Computed values

[hybrid DFT (HSE06)] rock-salt InSe (space group No. 225): formation enthalpy = -0.47 eV atom⁻¹ [lab value: InSe (phase not stated): formation enthalpy = -28 kcal/mol (298 K)]
[DFT (r2SCAN)] BaSrMgAs2 (space group No. 36): formation enthalpy = -1.30 eV atom⁻¹
[SevenNet-l3i5 (machine-learned potential)] Pt4AuCuSn2 (space group No. 38): formation enthalpy = -0.29 eV atom⁻¹
[r²SCAN+D3(BJ)] K4SnPbSe2Te2 (space group No. 6) (remark: doubtful: it includes the strain energy of another functional's geometry): formation enthalpy = -0.98 eV atom⁻¹
[DFT (r2SCAN)] TaSi2C3 (space group No. 119): formation enthalpy = -0.01 eV atom⁻¹
[DFT (PBEsol)] YPd6Sb (space group No. 123): formation enthalpy = -0.62 eV atom⁻¹
[r²SCAN+rVV10] W2TiSiC4 (space group P3m1) (remark: doubtful: it includes the strain energy of another functional's geometry): formation enthalpy = 0.16 eV atom⁻¹
[DFT (LDA)] AgIn2GaF6 (space group No. 164) (remark: doubtful: it includes the strain energy of another functional's geometry): formation enthalpy = -1.95 eV atom⁻¹
[r²SCAN+rVV10] Li2Sn2BrCl5 (space group No. 1): formation enthalpy = -1.53 eV atom⁻¹
[DFT (r2SCAN)] GaAlO3 (space group No. 161): formation enthalpy = -2.68 eV atom⁻¹
[DFT (r2SCAN)] IrPtRu2Ni4Si4 (space group No. 107): formation enthalpy = -0.52 eV atom⁻¹
[BEEF-vdW] HfAu4 (space group No. 87): formation enthalpy = -0.35 eV atom⁻¹
[DFT (PBEsol)] Ba3Se2Te (space group No. 164): formation enthalpy = -1.95 eV atom⁻¹
[DFT (LDA)] CuIn3Sb2S2 (space group P-4m2): formation enthalpy = -0.26 eV atom⁻¹
[PET-OMAD-S (machine-learned potential)] Ti5Rh3 (space group Im-3m): formation enthalpy = -0.63 eV atom⁻¹
[DFT (LDA)] BaIrO2 (space group No. 63) (remark: doubtful: it includes the strain energy of another functional's geometry): formation enthalpy = -1.87 eV atom⁻¹
[PET-OMat-S (machine-learned potential)] SrAuCuGe2 (space group No. 119): formation enthalpy = -0.43 eV atom⁻¹
[optB88-vdW] Hf3Si3N8 (space group No. 166): formation enthalpy = -1.33 eV atom⁻¹
[GAM] CuHg2GaS4 (space group I-4): formation enthalpy = -0.23 eV atom⁻¹
[hybrid DFT (HSE06)] IrCuGaAl (space group No. 67) (remark: doubtful: it includes the strain energy of another functional's geometry): formation enthalpy = -0.65 eV atom⁻¹
[AM05] Ir2InGa (space group No. 123): formation enthalpy = -0.26 eV atom⁻¹
[vdW-DF3-opt2] Zr3STe5 (space group No. 156): formation enthalpy = -1.04 eV atom⁻¹
[RPA@r²SCAN] AlTaO4 (space group No. 65) (remark: doubtful: it includes the strain energy of another functional's geometry): formation enthalpy = -3.14 eV atom⁻¹
[AM05] Cd3ZnSe4 (space group No. 160): formation enthalpy = -0.59 eV atom⁻¹
[DFT (PBEsol)] Mg4HgSeTe4 (space group No. 82): formation enthalpy = -0.76 eV atom⁻¹
[hybrid DFT (HSE06)] Ir6Cu3MgZn2 (space group Cmm2): formation enthalpy = -0.07 eV atom⁻¹
[MS1] ZrMoC (space group No. 157) (remark: doubtful: it includes the strain energy of another functional's geometry): formation enthalpy = -0.37 eV atom⁻¹
[WC] YZrIn (space group No. 194) (remark: doubtful: it includes the strain energy of another functional's geometry): formation enthalpy = -0.28 eV atom⁻¹
[DFT (PBEsol)] LiLaOS (space group No. 129): formation enthalpy = -2.54 eV atom⁻¹
[GAM] In2B2PSb3 (space group No. 160): formation enthalpy = 0.42 eV atom⁻¹
[AM05] LaSeF (space group No. 194): formation enthalpy = -3.05 eV atom⁻¹
[DFT (PBEsol)] CaCd3O4 (space group No. 221): formation enthalpy = -1.58 eV atom⁻¹